Simulation summary

With r2SCAN ΔSCF on r2SCAN+rVV10 geometries, we obtain for a surface Ru atom (bonded to H and 9 Ru, and to Si of the adsorbate; 0.1 Å above the adsorbate-free surface's top heavy atom; one of 3 alike) beside reacted SiH3Cl (split into ClSi (on Ru) and 3 × H (on Ru)) on bare Ru(0001) (coverage 0.99 per nm²) (remark: its lab check passed, but had no case like this; other products may be lower) a core-level Ru 3d5/2 binding energy (from the Fermi level, calibrated to one measured line) of 279.62 eV, a core-level Ru 3d5/2 binding-energy shift (relative to the substrate's own line) of -0.37 eV, an initial-state part of the Ru 3d5/2 shift (relative to the substrate's own line) of -0.39 eV and a final-state (screening) part of the Ru 3d5/2 shift (relative to the substrate's own line) of 0.02 eV.